Computed values

dissociation of adsorbed CH3OH into adsorbed CH3O and H on F-precovered Mo(110) (7.1 F atoms per nm²), A = 1.12 nm² by harmonic transition-state theory on r²SCAN+rVV10//rev-vdW-DF2 (remark: the same calculation in rev-vdW-DF2 missed its lab check on clean surfaces' barriers; the barrier may be too high, as the path starts above the reactants' lowest state; the layer rearranges into a higher form than its reference, and a lower one may exist) => log10 of the forward rate constant in s⁻¹ (200 °C) 8.6, log10 of the forward rate constant in s⁻¹ (300 °C) 9.5, log10 of the forward rate constant in s⁻¹ (400 °C) 10.1, log10 of the backward rate constant in s⁻¹ (300 °C, per site at unit coverages) -2.5